Calculated properties

Q: What does TPSS give for GaAl5As6 in P3m1?
A: The calculated Eg is 1.36 eV.